Simulation summary

## Na2UTeO7 (space group Ama2)
r2SCAN results
remark: signs depend on the cell's orientation
ionic Pockels coefficient r13: -1.10 pm/V
ionic Pockels coefficient r51: -0.64 pm/V
ionic Pockels coefficient r42: 0.63 pm/V
ionic Pockels coefficient r33: -0.61 pm/V
ionic Pockels coefficient r23: -0.26 pm/V

## MgAl2TeSe3 (space group P1), at 300 K
r2SCAN+rVV10 results
κph ∥ a: 6.4 W/mK
LTC along the b-axis: 6.6 W/mK
LTC along the c-axis: 8.5 W/mK

## rhombohedral boron nitride
r2SCAN+rVV10 and r2SCAN results
remark: signs depend on the cell's orientation
piezoelectric matrix element d15 (strain-charge form): 1.7 pC/N
piezoelectric matrix element d22 (strain-charge form): -0.5 pC/N
piezoelectric matrix element d31 (strain-charge form): 0.0 pC/N
piezoelectric matrix element d33 (strain-charge form): -3.4 pC/N

## Cs2NaTlF6 (space group Fm-3m)
r2SCAN results
high-frequency relative permittivity: 2.37
ionic contribution to the dielectric constant: 4.86
refractive index: 1.54
birefringence magnitude: 0.000
normal-incidence reflectance below the band gap: 0.045
αel: 13.6 Å³ per formula unit

## calcium selenite (space group P2_1/c)
r2SCAN results
one-dimensional r.m.s. amplitude of vibration of calcium atoms at 298 K: 0.090 Å
one-dimensional r.m.s. amplitude of vibration of selenium atoms at 298 K: 0.079 Å
one-dimensional r.m.s. amplitude of vibration of oxygen atoms at 298 K: 0.107 Å

## La3MnGaS7 (space group P6_3)
r2SCAN and HSE06 results
frequency of the strongest IR mode: 195 cm-1
integrated intensity of the strongest infrared absorption band: 908 km/mol
ΣI_IR: 5991 km/mol
max. polar LO freq.: 393 cm-1

## Sn3GeSe4 (space group Pm)
r2SCAN and r2SCAN+rVV10 results
refractive index for light polarized at θ = 65° from z and φ = 180° from x: 3.707
refractive index for light polarized at θ = 25° from z and φ = 0° from x: 3.817
refractive index nb (E ∥ b): 3.975

## Sc8InS4 (space group I4/m)
r2SCAN results
plasma frequency: 2.0 eV
square root of the mean-square Fermi velocity: 0.31 ×10⁶ m/s
N(EF) for both spins: 0.33 per eV per atom
electron-phonon coupling parameter λep: 0.17
λtr: 0.18
phonon energy ħω where cumulative λtr(ω) reaches λtr/2: 17 meV

## Co(C10H8N2)(C2O4) (space group C2)
r2SCAN+rVV10 results
remark: without LO-TO splitting
maximum zone-center phonon frequency (no LO-TO splitting): 3178 cm-1

## Ba2ZnN2 (space group I4/mmm), holes
HSE06 + spin-orbit coupling results
Seebeck coefficient at 900 K and a carrier concentration of 1e+18 cm⁻³: 745 μV/K
Seebeck coefficient at 900 K and a carrier concentration of 1e+19 cm⁻³: 577 μV/K
Seebeck coefficient at 900 K and a carrier concentration of 1e+20 cm⁻³: 383 μV/K
Seebeck coefficient at 900 K and a carrier concentration of 1e+21 cm⁻³: 206 μV/K

## CuPtPS2 (space group Cmc21)
r2SCAN results
calculated direct gap Eg,dir with spin-orbit coupling included: 0.73 eV

## Sn3IrS8 (space group C2/m), at 300 K
r2SCAN+rVV10 results
remark: metallic, and in good metals electrons carry most of the heat; the lattice part leaves out scattering by electrons, so may be too high
κL along a in a single 100 nm grain: 7.2 W/mK
intragranular κ_lat along the b axis (grain size 100 nm): 7.2 W/mK
grain-interior phonon thermal conductivity parallel to c at 100 nm grain size: 4.4 W/mK

## BaTeF (space group C2/m)
r2SCAN+rVV10 results
phonon cutoff frequency: 303 cm-1
frequency of the uppermost LO branch as q → 0: 302 cm-1
first moment of the normalized phonon density of states: 130 cm-1
Debye temperature from the mean phonon frequency: 249 K
maximum phonon gap: 31 cm-1
zero-point vibrational energy: 24.1 meV atom⁻¹

## Y3AgO6 (space group P-1), at 600 K
r2SCAN results
phonon frequency at which cumulative κ_lat reaches 50% of the total: 60 cm-1
phonon frequency at which cumulative κ_lat reaches 90% of the total: 200 cm-1

## double perovskite strontium yttrium niobate, p-type carriers
HSE06 + spin-orbit coupling results
remark: The holes are so heavy that they may hop rather than move in bands, which the calculation assumes
Seebeck coefficient at 300 K and a carrier concentration of 1e+18 cm⁻³: 810 μV/K
Seebeck coefficient at 300 K and a carrier concentration of 1e+19 cm⁻³: 612 μV/K
Seebeck coefficient at 300 K and a carrier concentration of 1e+20 cm⁻³: 413 μV/K
Seebeck coefficient at 300 K and a carrier concentration of 1e+21 cm⁻³: 214 μV/K

## alpha-tantalum hemicarbide (space group P-3m1)
PBEsol + spin-orbit coupling results
resistivity at 300 K with current parallel to a: 31 μΩ-cm
ρ (I ∥ c) at 300 K: 23 μΩ-cm
observed: resistivity = 49 μΩ cm (293 K)